Computed values

Q: What does r²SCAN molecular dynamics give for the recoil ejection of HfF3 from the surface of rearranged form of fluorinated monoclinic HfO2(-111), with F, then modified (O replaced by 2 F: 0.8 per nm²) (kick along the outward normal to the group HfF3 as a whole, which has 3 Hf-F bonds to the surface and whose Hf lies 1.07 Å below the highest atom, 1.31 nm² cell at 0 K, one trajectory after a recoil of 9.752 eV) (remark: may be off, as the trajectory didn't conserve energy well)?
A: The maximum attractive force on the departing HfF3 is 3.32 eV/Å, the vertical displacement of HfF3 at maximum force is 0.86 Å, the ejection angle from the surface normal as the HfF3 clears the surface is 7 degrees, the in-plane translational energy of HfF3 on leaving the surface is 0.05 eV, the kinetic part of the HfF3 rovibrational energy at escape is 0.03 eV and the total kinetic energy of the slab atoms at the moment the HfF3 comes clear is 0.38 eV.